Relaxed structures from a DFT study of randomly placed Ir atoms on Al sites in Al (Fm-3m); 2.9 per 100 lattice sites

They can include metastable forms, forms that only their symmetry keeps from distorting, and reference structures, such as a clean host or a free molecule. Many lattices were held, and may come from another functional. Learned potentials proposed many of the starting structures, and made any amorphous part.

A periodic cell (202 Al and 6 Ir atoms), relaxed in PBEsol with the lattice free:
208
Lattice="3.9842 -9.9913 10.0451 3.9657 -7.9724 -12.0259 13.941 6.0001 0.0066" pbc="T T T"
Al 6.115 -8.057 -10.084
Al 7.954 -5.981 -10.084
Al 9.935 -4.009 -10.056
Al 11.856 -6.02 -10.015
Al 13.941 -4.06 -10.044
Al 17.879 -4.009 -10.041
Al 15.91 -1.975 -10.034
Al 5.965 -9.97 -8.071
Al 9.919 -9.961 -8.058
Al 6.009 -6.038 -8.061
Al 9.888 -6.028 -8.063
Al 13.969 -5.97 -8.056
Al 17.896 -5.946 -8.096
Al 15.923 -4.022 -8.075
Al 3.981 -8.002 -8.046
Al 7.956 -8.046 -8.028
Al 11.927 -7.976 -8.05
Al 7.948 -3.979 -8.005
Al 11.951 -4.003 -8.034
Al 13.962 -2.001 -8.004
Al 15.933 0.015 -8.031
Al 9.925 -11.955 -6.029
Al 5.973 -11.949 -6.046
Al 7.944 -9.971 -5.967
Al 11.948 -9.972 -6.025
Al 5.948 -7.977 -6.019
Al 9.934 -7.992 -6.037
Al 13.935 -7.956 -6.042
Al 17.907 -7.946 -6.043
Al 3.947 -5.986 -5.969
Al 7.949 -5.957 -5.997
Al 11.928 -5.979 -6.027
Al 15.915 -5.976 -5.989
Al 5.918 -3.991 -5.978
Al 9.954 -3.971 -6.003
Al 13.957 -3.962 -6.017
Al 17.878 -3.975 -6.03
Al 7.95 -1.985 -5.995
Al 11.964 -1.958 -5.983
Al 15.932 -1.92 -5.967
Al 2.001 -4.012 -5.941
Al 13.984 0.029 -5.946
Al 9.958 -13.983 -3.974
Al 7.942 -11.977 -4.003
Al 11.941 -11.965 -4.005
Al 15.928 -11.96 -3.993
Al 5.95 -9.962 -4.002
Al 9.95 -9.979 -3.993
Al 13.927 -9.972 -4.007
Al 17.91 -9.979 -3.994
Al 7.956 -7.96 -3.996
Al 11.938 -7.969 -4.004
Al 15.921 -7.976 -4.001
Al 19.905 -7.984 -4.004
Al 3.923 -7.933 -4.013
Al 9.958 -5.963 -4.008
Al 13.92 -5.965 -3.999
Al 17.92 -5.984 -4.002
Al 5.977 -5.949 -3.977
Al 3.93 -4.005 -3.979
Al 7.927 -3.955 -3.975
Al 11.94 -3.95 -3.995
Al 15.927 -3.991 -4.004
Al 9.912 -1.953 -3.959
Al 13.981 -1.907 -3.993
Al 11.884 0.023 -3.982
Ir 15.924 0.065 -3.979
Al 14.021 1.987 -3.968
Al 5.931 -1.982 -3.946
Al 7.912 0.032 -3.89
Al 3.915 -6.021 -2.055
Ir 3.944 -2.102 -2.133
Al 9.966 -16.012 -1.986
Al 7.952 -13.982 -1.994
Al 15.928 -14.043 -2.014
Al 11.965 -13.924 -2.004
Al 5.964 -11.974 -1.988
Al 9.946 -11.963 -1.984
Al 13.962 -11.986 -2.01
Al 17.909 -12.036 -1.976
Al 7.948 -9.979 -1.984
Al 11.95 -9.966 -1.982
Al 15.932 -9.983 -1.985
Al 19.913 -9.988 -1.98
Al 5.942 -7.961 -2.004
Al 9.949 -7.965 -1.995
Al 13.932 -7.977 -1.985
Al 17.919 -7.984 -1.987
Al 7.945 -5.959 -1.979
Al 11.936 -5.962 -1.978
Al 15.922 -5.978 -1.99
Al 2.037 -3.961 -1.998
Al 9.938 -3.969 -1.983
Al 17.892 -3.96 -2.01
Al 5.875 -3.943 -1.986
Al 13.943 -3.943 -2.004
Al 11.968 -1.943 -1.998
Al 15.907 -1.93 -2.027
Al 13.999 0.049 -2.007
Al 9.918 0.08 -1.962
Al 11.997 1.983 -2.033
Al 13.958 3.972 -1.962
Al 7.932 -1.99 -1.938
Al 5.87 -0.036 -1.944
Al 5.99 1.97 -0.05
Al 8.008 -16.027 -0.007
Al 9.969 -13.989 0
Al 7.962 -11.99 0.022
Al 11.96 -11.967 0.022
Al 15.929 -11.997 0.025
Al 5.955 -9.971 0.018
Al 9.952 -9.964 0.027
Al 13.943 -9.982 0.031
Al 17.91 -9.981 0.027
Al 3.949 -7.972 -0.015
Al 7.948 -7.978 0.015
Al 11.939 -7.964 0.028
Al 15.931 -7.973 0.034
Al 19.918 -7.989 0.029
Al 9.933 -5.962 0.031
Al 13.927 -5.966 0.026
Al 17.91 -5.981 0.03
Al 5.936 -5.948 0.009
Al 3.972 -4.015 -0.031
Al 11.951 -3.957 0.015
Al 15.91 -3.963 0.015
Al 7.87 -3.921 0.014
Al 2.313 -1.915 0.002
Al 5.658 -1.898 -0.039
Al 9.964 -1.929 0.01
Al 13.933 -1.927 0.014
Al 7.95 0.041 -0.033
Al 11.949 0.104 0.046
Ir 4.012 0.222 -0.027
Al 9.944 1.991 0.007
Al 13.998 2.049 0.045
Al 11.94 3.889 0.036
Al 13.976 5.902 0.026
Al 15.93 0.068 0.064
Al 5.852 -0.057 1.909
Al 7.962 -14.025 2.027
Al 5.968 -11.999 2.026
Al 9.939 -11.991 2.033
Al 13.937 -11.985 2.045
Al 7.963 -9.988 2.025
Al 11.936 -9.977 2.039
Al 15.928 -9.991 2.049
Al 5.973 -7.993 2.028
Al 9.936 -7.967 2.037
Al 13.935 -7.975 2.043
Al 3.979 -6.022 2.023
Al 7.941 -5.965 2.02
Al 11.937 -5.975 2.036
Al 15.931 -5.977 2.047
Al 9.943 -3.987 2.023
Al 13.939 -3.979 2.029
Al 17.914 -3.98 2.041
Al 2.081 -3.897 1.959
Al 5.911 -3.901 1.971
Al 11.944 -2.003 2.012
Al 15.925 -1.979 2.033
Al 7.947 -1.949 1.969
Al 9.988 0.081 1.983
Al 13.897 0.076 2.004
Ir 11.93 1.997 2.044
Al 17.928 -8.004 2.063
Ir 4.01 -2.047 2.108
Al 7.947 -12.004 4.012
Al 5.987 -9.997 4.048
Al 7.972 -7.985 4.042
Al 11.916 -7.996 4.035
Al 5.956 -5.95 4.008
Al 7.943 -3.97 4
Al 11.951 -3.989 4.038
Al 3.98 -3.947 3.976
Al 9.97 -1.968 3.986
Al 13.927 -1.976 4.017
Al 11.951 0.05 3.956
Al 15.919 0.061 3.978
Al 9.948 -9.984 4.08
Al 13.898 -9.966 4.084
Al 3.989 -8.002 4.051
Al 15.949 -7.999 4.068
Al 9.966 -5.997 4.073
Al 13.914 -5.998 4.067
Al 17.931 -6.006 4.068
Al 15.926 -3.991 4.056
Al 3.996 -6.024 6.042
Al 7.983 -5.994 6.035
Al 9.977 -4.019 6.036
Al 11.947 -1.992 6.017
Al 15.922 -1.99 6.022
Al 6.006 -11.943 6.084
Al 7.991 -10.025 6.063
Al 6.021 -8.038 6.079
Al 13.867 -7.991 6.099
Al 11.924 -6.055 6.111
Al 15.913 -6.017 6.069
Al 13.925 -4.031 6.06
Al 17.949 -4.017 6.085
Al 9.964 -8.035 6.162
Al 6.116 -10.075 8.113
Al 4.022 -8.054 8.067
Al 7.945 -7.989 8.08
Ir 11.927 -8.022 8.071
Al 9.994 -6.059 8.061
Al 13.899 -6.078 8.072
Al 15.937 -4.018 8.063

A periodic cell (202 Al and 6 Ir atoms), relaxed in PBEsol with the lattice free:
208
Lattice="4.0527 -7.9521 -11.9795 -11.9922 4.042 -7.9749 7.979 11.9519 -4.0512" pbc="T T T"
Al -1.901 4.022 -22.016
Al 0.065 6.013 -22.028
Al 0.1 3.989 -20.059
Al -5.931 -1.921 -19.967
Al -3.935 0.065 -19.985
Al -1.901 2.04 -20.014
Al -3.94 4.055 -19.982
Al -1.935 6.027 -19.996
Al 2.041 6.017 -20.025
Al 6.009 5.985 -20.005
Al 0.051 8.038 -20.004
Al -5.909 -3.934 -17.98
Al -3.917 -1.97 -17.999
Al -7.946 -1.925 -17.954
Al -1.933 0.047 -17.98
Al -5.936 0.075 -17.966
Al 0.055 2.029 -18.008
Al 4.017 2.017 -18.028
Al -3.936 2.061 -17.982
Al 2.037 4.034 -18.009
Al 6.002 4.015 -18.031
Al -1.919 4.054 -17.985
Al -3.963 6.039 -17.976
Al 4.004 6.029 -17.988
Al 0.06 6.051 -17.993
Al -1.963 8.028 -18.013
Al 2.048 8.038 -18.035
Al 0.069 10.02 -17.981
Al 2.027 0.033 -17.939
Al -3.919 -3.969 -15.999
Al 0.031 -3.981 -16.014
Al 2.04 -2.009 -16.014
Al -5.917 -1.926 -15.952
Al -1.97 -1.942 -15.953
Al 0.031 0.042 -15.97
Al 4.035 0.028 -15.995
Al -7.954 0.069 -15.957
Al -3.945 0.055 -15.993
Al -1.971 2.042 -15.959
Al 2.027 2.042 -15.987
Al 6.032 2.017 -16.028
Al 4.006 4.045 -16.002
Al 8.029 4.013 -16.03
Al -3.958 4.057 -15.978
Al 0.033 4.071 -15.97
Al 5.989 6.029 -16.005
Al -5.954 6.055 -15.967
Al -1.944 6.065 -15.973
Al 1.991 6.071 -15.957
Al 3.938 7.992 -15.953
Al -3.962 8.053 -15.982
Al 0.06 8.052 -15.959
Al -1.951 10.016 -16.044
Al 2.038 10.023 -15.968
Al -5.94 2.047 -15.95
Ir 1.982 8.08 -14.053
Al 0.038 -5.948 -13.983
Al 2.051 -3.972 -14.027
Al 0.021 -1.954 -13.98
Al 4.039 -1.972 -14.006
Al 2.026 0.027 -13.99
Al 6.046 0.02 -14.009
Al -9.953 0.059 -13.96
Al -7.935 2.043 -13.952
Al -0.016 2.026 -13.97
Al 4.02 2.027 -14.002
Al 8.038 2.002 -14.013
Al -5.924 4.036 -13.955
Al -1.986 4.029 -13.959
Al 1.985 4.022 -13.984
Al 6.018 4.017 -14.015
Al 10.035 3.988 -14.026
Al 8.016 6.004 -14.015
Al 3.942 6.058 -14.008
Al 0.022 6.15 -13.96
Al -5.939 8.043 -13.964
Al 6.006 8.032 -14.047
Al -1.996 8.093 -13.998
Al -3.942 10.015 -13.97
Al 0.05 9.993 -13.991
Al 3.944 10.037 -14.021
Al -1.957 11.98 -13.966
Al -1.984 -3.909 -13.944
Al -3.991 -1.913 -13.884
Al -2.042 0.028 -13.909
Al -5.927 0.053 -13.908
Al -3.969 2.004 -13.923
Al -3.93 6.084 -13.946
Al 3.969 8.014 -12.082
Al 2.01 9.91 -12.077
Ir -1.934 10.075 -12.141
Al 2.03 -5.939 -11.987
Al 4.045 -3.964 -11.992
Al 0.028 -3.937 -11.981
Al 2.03 -1.969 -11.983
Al 6.046 -1.985 -12.005
Al 0.028 0.021 -11.994
Al 4.024 0.017 -12.003
Al -5.931 1.984 -11.98
Al -2.055 1.972 -11.968
Al 2.011 2.025 -12.002
Al 6.021 2.015 -11.999
Al -9.987 2.09 -12
Al -7.953 4.039 -11.973
Al 8.023 3.993 -12.006
Al 0.005 4.074 -11.987
Al 3.985 4.05 -12.02
Al 5.981 6.03 -12.036
Al 10.019 5.996 -12.035
Al -5.933 6.064 -11.97
Al 1.959 6.128 -12.049
Al 7.994 8.01 -12.047
Al -0.112 8.066 -11.993
Al -5.976 10.003 -11.992
Al -3.941 11.958 -12.019
Al 0.047 11.966 -12.049
Al -2.009 14.045 -12.048
Al -2.077 -1.913 -11.935
Al -7.987 0.048 -11.901
Ir -4.034 0.024 -11.888
Al -3.977 4.057 -11.943
Al -1.976 6.034 -11.935
Al -3.804 8.077 -11.938
Al -0.148 9.928 -10.12
Al -3.782 9.951 -10.084
Al 3.97 10.004 -10.063
Al -1.947 11.998 -10.135
Al 1.952 11.974 -10.103
Al 0.042 13.957 -10.115
Al 2.039 -3.953 -9.98
Al 4.026 -1.968 -9.983
Al 0.002 -1.936 -9.995
Al -2.055 0.047 -9.977
Al 2.002 0.047 -9.967
Al 6.022 0.005 -10.003
Al -4.02 1.987 -9.969
Al -0.019 1.991 -10.035
Al 4.008 2.015 -9.999
Al -2.009 3.921 -9.965
Al -9.969 4.048 -10.007
Al -5.965 3.953 -9.959
Al 1.986 4.004 -9.975
Al 6.001 4.011 -10.016
Al -7.968 6.003 -9.975
Al -3.946 6.016 -9.988
Al 3.971 6.017 -10.032
Al 8.012 5.989 -10.04
Al -0.018 6.067 -10.029
Al -5.967 8.047 -10.025
Al 1.985 8.025 -10.01
Al 5.995 7.996 -10.032
Al -5.961 0.089 -9.928
Al -7.928 2.013 -9.932
Ir -2.01 7.889 -9.916
Al -3.936 8.004 -8.057
Al -0.055 8.006 -8.06
Al 1.951 9.972 -8.058
Al 6.005 9.998 -8.062
Al -0.033 11.946 -8.11
Al 3.98 11.995 -8.091
Al -2.012 -1.926 -8
Al 2.004 -1.948 -7.965
Al 4.01 0.017 -7.976
Al -4.037 0.07 -7.95
Ir -5.954 2.036 -8.011
Al -1.942 1.982 -7.952
Al 1.96 2.022 -7.961
Al -7.92 3.981 -8.004
Al -3.994 3.956 -8.005
Al -0.028 3.97 -7.983
Al 3.998 3.983 -7.975
Al -1.982 6.005 -8.032
Al 1.956 5.998 -8.015
Al 5.998 5.988 -8.037
Al -5.951 6.063 -8.039
Al 8.016 7.949 -8.013
Al 3.994 7.989 -8.034
Al -1.988 9.945 -8.038
Al 0.011 0.063 -7.936
Al -5.978 3.978 -6.063
Al 3.988 9.987 -6.077
Al 5.991 11.976 -6.085
Al 0.008 -2.005 -5.984
Al -1.978 0.076 -6.008
Al 1.976 0.057 -6.006
Al -4.077 2.004 -6.038
Ir 0.037 2.014 -6.004
Al 4.054 1.987 -6.006
Al -1.98 3.932 -6.024
Al 1.944 3.965 -6.03
Al -3.998 5.981 -6.049
Al -0.026 6.043 -6.045
Al 4.004 5.978 -6.024
Al 1.993 7.981 -6.025
Al 6.018 7.951 -6.024
Al 8.013 9.934 -6.044
Al 0.002 0.07 -4.066
Al -1.967 2.012 -4.059
Al 1.981 1.991 -4.056
Al -0.007 3.948 -4.076
Al 5.974 9.958 -4.059
Al 3.984 3.962 -4.035
Al 1.979 5.951 -4.047
Al 3.986 7.974 -4.045
Al -0.008 1.999 -1.988
Al 1.989 3.964 -2.049
Al 3.989 5.967 -2.041
Al 0.001 0.004 -0.013

A periodic cell (202 Al and 6 Ir atoms), relaxed in PBEsol with the lattice free:
208
Lattice="-0.0017 7.9676 11.9632 0.0128 -11.9793 7.9941 15.9971 -0.013 0.0064" pbc="T T T"
Al 3.974 -0.03 0.028
Al 12.028 -0.03 0.021
Al 0.048 -0.043 0.059
Ir 4.097 -2.014 1.905
Al 8.042 -2.016 1.983
Al 12.043 -2.014 2.046
Al 5.951 -0.045 1.988
Al 10.021 -0.017 2.01
Al 15.959 -2.009 2.11
Al 2.045 -0.197 2.074
Al 14.027 -0.08 2.068
Al 3.938 -3.834 3.941
Al 5.998 -2.006 3.931
Al 3.938 -0.173 3.932
Al 5.978 -5.958 3.997
Al 7.979 -3.996 3.981
Al 12.059 -3.993 3.992
Al 15.988 -3.948 3.987
Al 9.968 -2.015 4.001
Ir 13.935 -2.013 4.026
Al 0.008 -0.082 3.99
Al 12.038 -0.052 3.999
Al 7.973 -0.018 3.976
Al 2.016 1.946 3.96
Al 5.962 1.957 3.958
Al 9.993 1.982 3.992
Al 14.006 2.008 3.99
Ir 1.937 -1.993 4.109
Al 1.988 -8.036 5.949
Al 0.009 -5.98 5.917
Al 3.961 -5.974 5.945
Al 1.977 -3.957 5.925
Al 14.032 -3.954 5.932
Al 15.987 -2.017 5.921
Al 1.988 -0.057 5.946
Al 14.024 -0.081 5.931
Al 5.956 -0.05 5.946
Al 0.024 1.959 5.922
Al 3.958 1.961 5.939
Al 5.981 -7.997 5.992
Al 10.009 -7.984 6.014
Al 14.034 -8.032 6.031
Al 7.984 -5.982 6.001
Al 12.056 -6.004 5.979
Al 5.951 -3.963 5.959
Al 10.028 -4.013 5.971
Al 3.94 -2.008 5.995
Al 7.984 -2.006 6.003
Al 12.036 -2.015 5.955
Al 10.016 -0.022 5.978
Al 7.979 1.962 5.983
Al 12.028 1.953 5.984
Al 9.995 3.965 5.993
Al 1.991 -5.987 7.93
Al 15.992 -0.052 7.936
Al 3.986 3.989 7.947
Al 5.966 -9.991 8.013
Al 10.022 -10.003 7.994
Al 14.048 -10.011 8.022
Al 0.051 -8.003 7.989
Al 3.975 -7.985 7.973
Al 8.001 -7.989 7.985
Al 12.013 -8.004 7.998
Al 5.972 -6.001 7.959
Al 10.016 -5.999 7.975
Al 14.046 -6.006 7.971
Al 0.028 -3.978 7.952
Al 3.971 -4.008 7.983
Al 7.991 -4.014 7.985
Al 12.024 -3.991 7.967
Al 1.994 -2.002 8.033
Al 5.988 -2.011 8.004
Al 10.004 -2.01 7.982
Al 14.011 -2.028 8.025
Al 3.987 -0.018 7.968
Al 8 -0.008 7.982
Al 12.021 -0.037 7.955
Al 1.978 1.99 7.976
Al 5.984 1.979 7.961
Al 10.011 1.965 7.981
Al 14.026 1.97 7.953
Al 0.016 3.989 7.962
Al 7.991 3.967 7.988
Al 12.003 3.961 7.995
Al 2.015 -10.042 8.053
Al 3.983 5.995 9.913
Al 0.04 -10.031 10.031
Al 3.979 -9.972 10.009
Al 7.999 -9.985 9.962
Al 12.034 -10.019 9.988
Al 2.012 -7.955 10.014
Al 5.979 -7.973 9.986
Al 10.002 -8.012 9.967
Al 14.044 -7.989 9.989
Al 0.047 -5.996 10.018
Al 3.964 -5.997 10.016
Al 8.003 -6.012 9.965
Al 12.004 -6.011 9.972
Al 1.99 -4.038 10.025
Al 5.975 -4.026 9.99
Al 10.014 -3.998 9.983
Al 14.035 -4.035 10.007
Al 3.985 -2.032 9.997
Al 7.999 -2.018 9.969
Al 12.029 -1.995 10.006
Al 15.994 -2.021 10.028
Al 1.992 0.011 9.988
Al 6.006 -0.015 9.967
Al 10.008 -0.022 9.975
Al 14.005 -0.013 9.954
Al 4.01 1.988 9.975
Al 7.988 1.997 9.993
Al 12.017 1.953 10.002
Al 15.995 1.972 10.026
Al 2.01 3.974 10.01
Al 5.979 3.994 9.995
Al 10.011 3.957 9.987
Al 14.007 3.954 9.983
Al 0.029 5.995 9.966
Al 7.994 5.965 9.972
Al 11.997 5.961 9.975
Ir 2.004 -6.022 11.941
Al 14.021 5.97 11.939
Al 3.964 -7.951 11.976
Al 8.001 -8.014 11.969
Al 12.009 -8.01 11.969
Al 0.057 -7.946 11.975
Al 6.021 -5.988 11.986
Al 10.003 -6.002 11.968
Al 13.995 -6.004 11.994
Al 0.063 -4.018 12.003
Al 3.92 -4.034 11.99
Al 8.006 -4.007 11.974
Al 12.032 -3.991 12
Al 1.978 -1.959 11.959
Al 5.992 -2.015 11.973
Al 10.031 -1.998 11.976
Al 14.024 -1.978 12.034
Al 3.991 -0.022 11.986
Al 8.003 -0.008 11.957
Al 12.069 -0.014 12.03
Al 1.984 2.02 12.049
Al 5.974 1.995 12.003
Al 10.043 1.976 11.989
Al 3.992 4.009 12.01
Al 7.982 3.982 11.98
Al 12.042 3.954 12.019
Al 2.054 5.969 11.97
Al 5.96 5.968 11.979
Al 10.009 5.953 11.958
Al 7.968 7.943 11.975
Al 15.981 -0.026 12.059
Al 14.031 1.933 12.052
Al 0.015 4.01 12.069
Al 2.008 -7.961 13.924
Al 0.085 -5.979 13.94
Al 3.93 -5.975 13.937
Al 5.975 -7.998 13.955
Al 14.044 -7.991 13.969
Al 8.007 -6.002 13.977
Al 12.016 -6.011 13.982
Al 1.996 -3.992 13.974
Al 5.946 -4.015 13.978
Al 10.012 -4.009 13.98
Al 14.068 -4.048 13.984
Al 0.034 -1.993 13.996
Al 3.933 -2.036 13.996
Al 8.007 -2.023 13.972
Al 12.063 -1.975 13.979
Al 2.034 -0.049 14.017
Al 5.983 -0.032 13.994
Al 9.989 -0.014 13.967
Ir 14.082 -0.048 13.989
Al 12.083 1.942 13.994
Al 3.974 1.973 14.006
Al 8.008 1.981 13.96
Al 15.982 1.955 14.03
Al 5.97 4.012 13.962
Al 10.036 3.968 13.975
Al 14.018 4.039 14.04
Al 2.04 4.175 14.047
Al 3.92 -3.967 15.946
Al 0.065 -3.945 15.938
Ir 1.957 -1.953 15.935
Al 13.995 -1.979 15.915
Al 16.002 -0.069 15.945
Al 12.053 -0.027 15.939
Al 14.014 1.88 15.935
Al 1.99 2.007 15.931
Al 2.009 -6.024 15.99
Al 5.997 -6.002 15.958
Al 10.006 -6.014 15.989
Al 14.029 -6.014 15.987
Al 8.002 -4.008 15.981
Al 12.034 -3.99 15.962
Al 6.021 -2.032 15.968
Al 10.026 -1.999 15.965
Al 3.958 -0.062 15.976
Al 8.001 -0.01 15.991
Al 10.038 1.954 15.96
Al 2.005 -3.965 17.935
Al 0.042 -2.013 17.904
Al 3.955 -2.014 17.913
Al 5.958 -4.018 17.972
Al 10.018 -4 17.961
Al 14.05 -3.982 17.951
Al 7.99 -2.026 17.989
Al 12.025 -1.999 17.956
